Cu(C₂O₄)₂³⁻ ion in water solution, distorted T-shaped, singlet, ligand bound by 3 carboxyl O; ligand, in any protonation state: oxalate; ωB97M-V/SMD//B3LYP-D4 with no outer waters; HOMO level -8.004 eV; lowest virtual orbital energy ε_L (possibly a diffuse state) 0.982 eV; continuum solvation energy -1514.3 kJ/mol; μ about the COM 6.23 D
aqueous-phase SO₄²⁻, singlet; ligand, in any protonation state: sulfate; ωB97M-V/SMD//B3LYP-D4 with no outer waters; HOMO level -9.054 eV; lowest virtual orbital energy ε_L (possibly a diffuse state) 1.174 eV; continuum solvation energy -984.4 kJ/mol; μ about the COM 0.01 D
water-solvated [HfCl₄(H₂O)₂] complex, octahedral, singlet; ωB97M-V/SMD//B3LYP-D4 with no outer waters; HOMO level -10.692 eV; lowest virtual orbital energy ε_L (possibly a diffuse state) 0.443 eV; continuum solvation energy -115.3 kJ/mol; electric dipole moment 11.68 D
[Bi(OH)₄]- (solvent: water), seesaw, singlet; ωB97M-V/SMD//B3LYP-D4 with no outer waters; HOMO level -8.910 eV; lowest virtual orbital energy ε_L (possibly a diffuse state) 1.061 eV; continuum solvation energy -347.2 kJ/mol; μ about the COM 10.18 D
[Co(C₃H₂O₄)(OH)(H₂O)₃]- (solvent: water), octahedral, quartet, ligand bound by 2 carboxyl O; ligand, in any protonation state: malonate; ωB97M-V/SMD//B3LYP-D4 with no outer waters; HOMO level -9.114 eV; lowest virtual orbital energy ε_L (possibly a diffuse state) 0.656 eV; continuum solvation energy -388.4 kJ/mol; μ about the COM 17.29 D
aqueous [Cu(C2H2N3)(H2O)4]⁺, square pyramidal, doublet, ligand bound by 1 ring N; ligand, in any protonation state: 1,2,3-triazole; ωB97M-V/SMD//B3LYP-D4 with no outer waters; HOMO level -9.600 eV; lowest virtual orbital energy ε_L (possibly a diffuse state) -0.869 eV; continuum solvation energy -325.3 kJ/mol; μ about the COM 11.97 D
water-solvated [B(C₆H₅O₂)(OH)₂] complex, trigonal planar, singlet, ligand bound by 1 phenolic O, protonated at phenolic O; ligand, in any protonation state: catecholate; ωB97M-V/SMD//B3LYP-D4 with no outer waters; HOMO level -8.583 eV; lowest virtual orbital energy ε_L (possibly a diffuse state) 0.665 eV; continuum solvation energy -58.7 kJ/mol; electric dipole moment 1.67 D
aqueous species Ru(NH₃)₄(OH)(H₂O)²⁺, octahedral, doublet; ωB97M-V/SMD//B3LYP-D4 with no outer waters; HOMO level -9.142 eV; lowest virtual orbital energy ε_L (possibly a diffuse state) -0.535 eV; continuum solvation energy -881.4 kJ/mol; μ about the COM 8.86 D
aqueous species Hf(C₄H₄O₆)(H₂O)₆²⁺, square antiprismatic, singlet, ligand bound by 1 alcohol O and 1 carboxyl O, protonated at alcohol O and carboxyl O; ligand, in any protonation state: L-tartrate; ωB97M-V/SMD//B3LYP-D4 with no outer waters; HOMO level -10.123 eV; lowest virtual orbital energy ε_L (possibly a diffuse state) 0.331 eV; continuum solvation energy -1112.1 kJ/mol; μ about the COM 29.19 D
[CeCl(OH)(H₂O)₆]⁺ in aqueous solution, dodecahedral, doublet; ωB97M-V/SMD//B3LYP-D4 with no outer waters; HOMO level -8.611 eV; lowest virtual orbital energy ε_L (possibly a diffuse state) 0.307 eV; continuum solvation energy -398.5 kJ/mol; μ about the COM 4.77 D
TiF₇³⁻ ion in water solution, pentagonal bipyramidal, singlet; ωB97M-V/SMD//B3LYP-D4 with no outer waters; HOMO level -9.726 eV; lowest virtual orbital energy ε_L (possibly a diffuse state) 1.053 eV; continuum solvation energy -1883.6 kJ/mol; μ about the COM 0.01 D
aqueous species Hg(NH₃)₂(H₂O)₃²⁺, trigonal bipyramidal, singlet; ωB97M-V/SMD//B3LYP-D4 with no outer waters; HOMO level -10.977 eV; lowest virtual orbital energy ε_L (possibly a diffuse state) 0.199 eV; continuum solvation energy -884.4 kJ/mol; μ about the COM 6.18 D
aqueous [VOF(OH)2], tetrahedral, singlet; ωB97M-V/SMD//B3LYP-D4 with no outer waters; HOMO level -12.047 eV; lowest virtual orbital energy ε_L (possibly a diffuse state) -0.492 eV; continuum solvation energy -49.9 kJ/mol; electric dipole moment 3.19 D
[Co(C₂O₄)₂(H₂O)₂]2- (solvent: water), octahedral, quartet, ligand bound by 4 carboxyl O; ligand, in any protonation state: oxalate; ωB97M-V/SMD//B3LYP-D4 with no outer waters; HOMO level -9.036 eV; lowest virtual orbital energy ε_L (possibly a diffuse state) 0.801 eV; continuum solvation energy -878.8 kJ/mol; μ about the COM 19.03 D
water-solvated [TiBr(OH)₃(H₂O)₂] complex, distorted octahedral, singlet; ωB97M-V/SMD//B3LYP-D4 with no outer waters; HOMO level -9.522 eV; lowest virtual orbital energy ε_L (possibly a diffuse state) 0.365 eV; continuum solvation energy -146.0 kJ/mol; electric dipole moment 12.03 D
CoF₅(OH)³⁻ ion in water solution, octahedral, quintet; ωB97M-V/SMD//B3LYP-D4 with no outer waters (remark: a species may have a lower form); HOMO level -9.704 eV; lowest virtual orbital energy ε_L (possibly a diffuse state) -0.150 eV; continuum solvation energy -1928.6 kJ/mol; μ about the COM 1.95 D
[Ga(C₃H₂O₄)₂(H₂O)₂]- (solvent: water), octahedral, singlet, ligand bound by 4 carboxyl O; ligand, in any protonation state: malonate; ωB97M-V/SMD//B3LYP-D4 with no outer waters; HOMO level -9.980 eV; lowest virtual orbital energy ε_L (possibly a diffuse state) 0.630 eV; continuum solvation energy -374.4 kJ/mol; μ about the COM 15.39 D
[Cu(NO₂)(H₂O)₅]⁺ in aqueous solution, octahedral, doublet, ligand bound by 1 N; ligand, in any protonation state: nitrite; ωB97M-V/SMD//B3LYP-D4 with no outer waters; HOMO level -9.898 eV; lowest virtual orbital energy ε_L (possibly a diffuse state) -1.023 eV; continuum solvation energy -338.1 kJ/mol; μ about the COM 9.24 D
water-solvated [AgI(H₂O)] complex, linear, singlet; ωB97M-V/SMD//B3LYP-D4 with no outer waters; HOMO level -8.810 eV; lowest virtual orbital energy ε_L (possibly a diffuse state) 0.352 eV; continuum solvation energy -83.8 kJ/mol; electric dipole moment 11.73 D
water-solvated [Ce(SO₄)(OH)(H₂O)₆] complex, dodecahedral, doublet, ligand bound by 1 sulfuryl O; ligand, in any protonation state: sulfate; ωB97M-V/SMD//B3LYP-D4 with no outer waters; HOMO level -8.418 eV; lowest virtual orbital energy ε_L (possibly a diffuse state) 0.365 eV; continuum solvation energy -410.3 kJ/mol; electric dipole moment 29.18 D
aqueous [Ti(NO2)(OH)3(H2O)], distorted octahedral, singlet, ligand bound by 2 O; ligand, in any protonation state: nitrite; ωB97M-V/SMD//B3LYP-D4 with no outer waters; HOMO level -10.474 eV; lowest virtual orbital energy ε_L (possibly a diffuse state) 0.126 eV; continuum solvation energy -102.7 kJ/mol; electric dipole moment 6.31 D
water-solvated [MoO₂(C₂H₃O₃)(OH)(H₂O)] complex, distorted octahedral, singlet, ligand bound by 1 alcohol OH and 1 carboxyl O, protonated at coordinated alcohol O; ligand, in any protonation state: glycolate; ωB97M-V/SMD//B3LYP-D4 with no outer waters; HOMO level -10.711 eV; lowest virtual orbital energy ε_L (possibly a diffuse state) -0.143 eV; continuum solvation energy -179.2 kJ/mol; electric dipole moment 14.86 D
aqueous [Al(C6H5O2)(H2O)4]²⁺, octahedral, singlet, ligand bound by 1 phenolic O and 1 phenolic OH, protonated at coordinated phenolic O; ligand, in any protonation state: catecholate; ωB97M-V/SMD//B3LYP-D4 with no outer waters; HOMO level -8.395 eV; lowest virtual orbital energy ε_L (possibly a diffuse state) 0.317 eV; continuum solvation energy -944.6 kJ/mol; μ about the COM 20.14 D
water-solvated [Ru(NO₃)₃(H₂O)₃] complex, octahedral, doublet, ligand bound by 3 O; ligand, in any protonation state: nitrate; ωB97M-V/SMD//B3LYP-D4 with no outer waters; HOMO level -10.199 eV; lowest virtual orbital energy ε_L (possibly a diffuse state) -1.708 eV; continuum solvation energy -129.0 kJ/mol; electric dipole moment 12.46 D